Computed values

When AgAl$_{3}$NaSi in P4/nmm, tetragonal is calculated with r²SCAN, the bulk modulus K is 58 GPa.
We ran r²SCAN on CuLi$_{2}$S$_{2}$Se$_{2}$V in Pmn2$_{1}$, orthorhombic and found that its bulk modulus K is 42 GPa.
We ran r²SCAN on Al$_{7}$GeSc$_{3}$Zn in Cmcm, orthorhombic and found that its bulk modulus K is 92 GPa.
When AgInAl4Te8 in C2 is calculated with r2SCAN+rVV10, the bulk modulus K is 33 GPa.